Simulation summary

| crystal | space group | method | lowest Γ-point phonon frequency excluding acoustic modes (imaginary reported as negative) [1/cm] |
|---|---|---|---|
| tetragonal AlTaC2 | #123 | MACE-MPA-0 (machine-learned potential) | 54.75 |
| rhombohedral Ba2NI | #166 | PBE | 45.82 |